- one Ag atom on free-standing graphene with a divacancy, where it lands: r²SCAN+rVV10 net Bader charge of Ag 0.50 e, μ_Ag (Hirshfeld) 0.00 μB, total magnetic moment 0 μB, shortest Ag-C distance 2.49 Å
- Co (P63/mmc, No. 194), (0001) cleavage through a layer of substitutional Ag on Co sites, 4.78 Ag atoms/nm² (1 per 4 primitive surface cells), charge-neutral supercell, cleaved between atomic layers 1.98 Å apart, Ag on the relaxed cleavage surface: DFT-PBEsol Ag Bader charge -0.22 e, minimum Ag-Co distance 2.538 Å, height of silver relative to the outermost substrate atom 0.64 Å, local magnetic moment on Ag 0.06 μB